DFT results

[PBEsol ΔSCF on r²SCAN+rVV10 geometries] bare Ge(100) in the p(2×2) buckled-dimer reconstruction, B atom (bonded to 3 Cl, and to Ge of the surface) of intact adsorbed BCl3, at a coverage of 0.78/nm² (remark: its lab check passed, but had no case like this; partly dissociated, with a bond stretched by over 18%; at best metastable, as a reacted form is lower; less sure, as electrons probably drifted into a level that the hole pulls down): B 1s core-level binding energy (CLBE, from the surface's pre-adsorption vacuum level, aligned to one measured peak) = 196.27 eV
[r²SCAN ΔSCF on r²SCAN+rVV10 geometries] bixbyite In2O3 exposing an adsorbate-free (111) plane, B atom (in BCl2; bonded to 2 Cl, and to O of the surface) of reacted BCl3 (split into BCl2 (on O) and Cl (on In)), at a coverage of 0.56/nm² (remark: its lab check passed, but had no case like this; other products may be lower): B 1s core-level binding energy (CLBE, from the surface's pre-adsorption vacuum level, aligned to one measured peak) = 197.88 eV
[HSE06 ΔSCF on r²SCAN+rVV10 geometries] bare (0001) surface of α-Al2O3, B atom (in BCl2; bonded to 2 Cl, and to O of the surface) of the adsorbed product of the step BCl3 → BCl2* + Cl*, at a coverage of 0.73/nm² (remark: its lab check passed, but had no case like this; the product may have lower forms; less sure, as electrons probably drifted into a level that the hole pulls down): B 1s core-level binding energy (CLBE, from the surface's pre-adsorption vacuum level, aligned to one measured peak) = 199.71 eV
[PBEsol ΔSCF on r²SCAN+rVV10 geometries] amorphous HfO2 with 6.7 OH per nm², B atom (bonded to 3 C, and to O of the surface) of intact adsorbed BMe3, coverage 0.84 per nm² (remark: its lab check passed, but had no case like this; one small patch, and a learned potential made the glass): B 1s core-level binding energy (CLBE, from the surface's pre-adsorption vacuum level, aligned to one measured peak) = 193.13 eV
[r²SCAN ΔSCF on r²SCAN+rVV10 geometries] pristine (-111) facet of m-ZrO2, B atom (bonded to 3 Cl, and to O of the surface) of intact adsorbed BCl3, at a coverage of 0.75/nm² (remark: its lab check passed, but had no case like this): B 1s core-level binding energy (CLBE, from the surface's pre-adsorption vacuum level, aligned to one measured peak) = 197.64 eV
[PBEsol ΔSCF on r²SCAN+rVV10 geometries] dimerized (100) surface of Si0.5Ge0.5 with (2×1) periodicity and one hydrogen atom adsorbed on each dimer atom, B atom (bonded to 4 H, and to Si of the surface) of intact adsorbed BH3, at a coverage of 0.82/nm² (remark: its lab check passed, but had no case like this; one random arrangement of the alloy): B 1s core-level binding energy (CLBE, from the surface's pre-adsorption vacuum level, aligned to one measured peak) = 193.13 eV